First-principles data

AgOPrSe (space group P4/nmm) / r2SCAN / electrons per atom (filled shells, Ag 4d) 9.9 / band centre from the valence band top (filled shells, Ag 4d) -3.72 eV / electrons per atom (filled shells, Pr 5d) 1.3 / band centre from the valence band top (filled shells, Pr 5d) -3.30 eV / electrons per atom (filled shells, O 2p) 4.8 / band centre from the valence band top (filled shells, O 2p) -2.97 eV
AsP₂Sr₂Zn₂ (space group C2/m) / r2SCAN / electrons per atom (filled shells, P 3p) 4.8 / band centre from the valence band top (filled shells, P 3p) -2.99 eV
LaFe2Si2 (space group I4/mmm) / r2SCAN / electrons per atom (filled shells, Si 3p) 3.1 / band centre from the Fermi level (filled shells, Si 3p) -3.01 eV
C₂GaHf₄Se (space group P6̄m2) / r2SCAN / electrons per atom (filled shells, C 2p) 3.3 / band centre from the Fermi level (filled shells, C 2p) -3.74 eV / electrons per atom (filled shells, Se 4p) 4.5 / band centre from the Fermi level (filled shells, Se 4p) -4.97 eV
CsEuO₃Zn (space group Cmcm) / r2SCAN / electrons per atom (filled shells, Zn 3d) 9.9 / band centre from the valence band top (filled shells, Zn 3d) -5.83 eV / electrons per atom (filled shells, O 2p) 5.1 / band centre from the valence band top (filled shells, O 2p) -2.37 eV
C₆H₁₂CaCoO₁₂ (space group C2/c) / r2SCAN+U+rVV10 / electrons per atom (filled shells, O 2p) 4.9 / band centre from the valence band top (filled shells, O 2p) -3.83 eV
Ca₃CeO₁₂Ti₄ (space group Pm) / r2SCAN+U / electrons per atom (filled shells, O 2p) 5.0 / band centre from the Fermi level (filled shells, O 2p) -5.38 eV
Ga₄La₃Mg₄ (space group Immm) / r2SCAN / electrons per atom (filled shells, Ga 4p) 2.9 / band centre from the Fermi level (filled shells, Ga 4p) -1.47 eV
AgCl₈Li₂Np (space group P1̄) / r2SCAN+U / electrons per atom (filled shells, Ag 4d) 9.5 / band centre from the valence band top (filled shells, Ag 4d) -3.15 eV / electrons per atom (filled shells, Np 6d) 2.1 / electrons per atom (filled shells, Np 5f) 3.8 / band centre from the valence band top (filled shells, Np 5f) -1.26 eV / electrons per atom (filled shells, Cl 3p) 5.4
UFeAl (space group Amm2) / r2SCAN / electrons per atom (filled shells, U 6d) 3.1 / band centre from the Fermi level (filled shells, U 6d) -2.61 eV / electrons per atom (filled shells, U 5f) 2.9 / band centre from the Fermi level (filled shells, U 5f) -0.85 eV / electrons per atom (filled shells, Fe 3d) 6.8 / band centre from the Fermi level (filled shells, Fe 3d) -2.26 eV
Ca₃Ir₂LaMn₂O₁₂ (space group P1) / r2SCAN+U / electrons per atom (filled shells, La 5d) 1.2 / band centre from the Fermi level (filled shells, La 5d) -4.46 eV / electrons per atom (filled shells, La 4f) 0.2 / band centre from the Fermi level (filled shells, La 4f) -3.26 eV / electrons per atom (filled shells, Mn 3d) 4.9 / band centre from the Fermi level (filled shells, Mn 3d) -4.26 eV
Ti2VCl6 (space group C2/m) / r2SCAN+U+rVV10 / electrons per atom (filled shells, Ti 3d) 2.7 / band centre from the valence band top (filled shells, Ti 3d) -1.44 eV / electrons per atom (filled shells, V 3d) 3.6 / band centre from the valence band top (filled shells, V 3d) -1.63 eV / electrons per atom (filled shells, Cl 3p) 5.5 / band centre from the valence band top (filled shells, Cl 3p) -4.61 eV
DyIrSi₃ (space group I4mm) / r2SCAN / electrons per atom (filled shells, Dy 5d) 2.2 / band centre from the Fermi level (filled shells, Dy 5d) -3.58 eV / electrons per atom (filled shells, Ir 5d) 8.1 / band centre from the Fermi level (filled shells, Ir 5d) -4.17 eV / electrons per atom (filled shells, Si 3p) 2.7 / band centre from the Fermi level (filled shells, Si 3p) -4.57 eV
Lu₃NiRh₂ (space group P4/mmm) / r2SCAN / electrons per atom (filled shells, Rh 4d) 8.4 / band centre from the Fermi level (filled shells, Rh 4d) -2.72 eV
AcInO₆Pu (space group P3̄1c) / r2SCAN+U / electrons per atom (filled shells, In 5s) 0.5 / band centre from the valence band top (filled shells, In 5s) -5.47 eV / electrons per atom (filled shells, In 5p) 0.7 / band centre from the valence band top (filled shells, In 5p) -3.48 eV / electrons per atom (filled shells, Ac 6d) 0.9 / band centre from the valence band top (filled shells, Ac 6d) -2.85 eV
quadruple perovskite CaCu₃O₁₂Ru₄ / r2SCAN / electrons per atom (filled shells, Cu 3d) 9.2 / band centre from the Fermi level (filled shells, Cu 3d) -3.28 eV / electrons per atom (filled shells, Ru 4d) 6.0 / band centre from the Fermi level (filled shells, Ru 4d) -3.80 eV / electrons per atom (filled shells, O 2p) 5.0 / band centre from the Fermi level (filled shells, O 2p) -5.13 eV
Hf₅N₂Zr₂ (space group C2/m) / r2SCAN / electrons per atom (filled shells, Hf 5d) 2.8 / band centre from the Fermi level (filled shells, Hf 5d) -1.94 eV / electrons per atom (filled shells, Zr 4d) 3.0 / band centre from the Fermi level (filled shells, Zr 4d) -1.38 eV / electrons per atom (filled shells, N 2p) 4.1 / band centre from the Fermi level (filled shells, N 2p) -5.17 eV
AuI₂O₂Rb₇ (space group Imm2) / r2SCAN+rVV10 / electrons per atom (filled shells, Rb 4p) 6.0 / band centre from the valence band top (filled shells, Rb 4p) -11.43 eV / electrons per atom (filled shells, Au 5d) 10 / band centre from the valence band top (filled shells, Au 5d) -3.58 eV / electrons per atom (filled shells, O 2p) 5.4 / band centre from the valence band top (filled shells, O 2p) -0.28 eV
S₄SnSr₃ (space group I4/mmm) / r2SCAN+rVV10 / electrons per atom (filled shells, Sn 5s) 1.9 / band centre from the valence band top (filled shells, Sn 5s) -5.86 eV / electrons per atom (filled shells, Sn 5p) 1.7 / electrons per atom (filled shells, S 3p) 5.2 / band centre from the valence band top (filled shells, S 3p) -2.74 eV
Mn4Co8Ga3Al (space group R-3m) / r2SCAN / electrons per atom (filled shells, Mn 3d) 5.7 / band centre from the Fermi level (filled shells, Mn 3d) -2.39 eV / electrons per atom (filled shells, Co 3d) 7.9 / band centre from the Fermi level (filled shells, Co 3d) -1.90 eV / electrons per atom (filled shells, Ga 4s) 1.3 / band centre from the Fermi level (filled shells, Ga 4s) -7.61 eV
SrSi6 (space group Cmcm) / r2SCAN / electrons per atom (filled shells, Si 3p) 2.9 / band centre from the Fermi level (filled shells, Si 3p) -4.51 eV
FrIO₈P₂ (space group C2/m) / r2SCAN / electrons per atom (filled shells, P 3p) 1.1 / band centre from the valence band top (filled shells, P 3p) -5.34 eV / electrons per atom (filled shells, I 5p) 2.1 / band centre from the valence band top (filled shells, I 5p) -7.83 eV / electrons per atom (filled shells, O 2p) 4.9 / band centre from the valence band top (filled shells, O 2p) -3.28 eV
spinel CrCuS₄Ti (space group Imma) / r2SCAN / electrons per atom (filled shells, Cu 3d) 9.6 / band centre from the Fermi level (filled shells, Cu 3d) -2.29 eV / electrons per atom (filled shells, Cr 3d) 4.7 / band centre from the Fermi level (filled shells, Cr 3d) -2.64 eV / electrons per atom (filled shells, Ti 3d) 2.6 / band centre from the Fermi level (filled shells, Ti 3d) -3.49 eV
IInPo (space group P2₁/c) / r2SCAN+rVV10 / electrons per atom (filled shells, In 5s) 1.2 / band centre from the valence band top (filled shells, In 5s) -5.09 eV / electrons per atom (filled shells, In 5p) 1.7 / electrons per atom (filled shells, Po 6p) 4.1 / band centre from the valence band top (filled shells, Po 6p) -1.86 eV / electrons per atom (filled shells, I 5p) 5.3
Al₁₆Co₃La₄ (space group P4/mmm) / r2SCAN / electrons per atom (filled shells, Al 3p) 2.0 / band centre from the Fermi level (filled shells, Al 3p) -2.96 eV
NbCuGe2 (space group P4/nmm) / r2SCAN / electrons per atom (filled shells, Nb 4d) 4.5 / band centre from the Fermi level (filled shells, Nb 4d) -2.87 eV / electrons per atom (filled shells, Cu 3d) 9.7 / band centre from the Fermi level (filled shells, Cu 3d) -3.85 eV / electrons per atom (filled shells, Ge 4s) 1.3 / band centre from the Fermi level (filled shells, Ge 4s) -9.59 eV
Er₂S₆SbTl₃ (space group C2/m) / r2SCAN+rVV10 / electrons per atom (filled shells, Sb 5p) 2.2 / electrons per atom (filled shells, S 3p) 4.7 / band centre from the valence band top (filled shells, S 3p) -2.67 eV
Cu₃Ga₄GeLa₂ (space group P4̄m2) / r2SCAN / electrons per atom (filled shells, La 5d) 2.2 / band centre from the Fermi level (filled shells, La 5d) -2.42 eV / electrons per atom (filled shells, La 4f) 0.2 / band centre from the Fermi level (filled shells, La 4f) -1.76 eV / electrons per atom (filled shells, Cu 3d) 9.7 / band centre from the Fermi level (filled shells, Cu 3d) -3.31 eV
CuScSnTe₃ (space group Pnma) / r2SCAN+rVV10 / electrons per atom (filled shells, Cu 3d) 9.8 / band centre from the valence band top (filled shells, Cu 3d) -2.61 eV / electrons per atom (filled shells, Sc 3d) 1.8 / band centre from the valence band top (filled shells, Sc 3d) -2.47 eV / electrons per atom (filled shells, Sn 5s) 1.9 / band centre from the valence band top (filled shells, Sn 5s) -6.44 eV
Ag₂O₄Y (space group C2/c) / r2SCAN / electrons per atom (filled shells, Ag 4d) 9.2 / band centre from the valence band top (filled shells, Ag 4d) -4.51 eV / electrons per atom (filled shells, Y 4d) 1.1 / band centre from the valence band top (filled shells, Y 4d) -3.70 eV / electrons per atom (filled shells, O 2p) 4.9 / band centre from the valence band top (filled shells, O 2p) -3.23 eV
C₃N₆Sc₂ (space group C2/m) / r2SCAN / electrons per atom (filled shells, Sc 3d) 1.3 / band centre from the valence band top (filled shells, Sc 3d) -3.96 eV / electrons per atom (filled shells, C 2p) 1.9 / band centre from the valence band top (filled shells, C 2p) -5.34 eV / electrons per atom (filled shells, N 2p) 3.9 / band centre from the valence band top (filled shells, N 2p) -3.96 eV
Bi₆O₁₆S₂Zn (space group C2) / r2SCAN / electrons per atom (filled shells, Bi 6s) 1.8 / band centre from the valence band top (filled shells, Bi 6s) -7.95 eV / electrons per atom (filled shells, Bi 6p) 1.3 / band centre from the valence band top (filled shells, Bi 6p) -3.23 eV / electrons per atom (filled shells, Zn 3d) 9.9 / band centre from the valence band top (filled shells, Zn 3d) -4.36 eV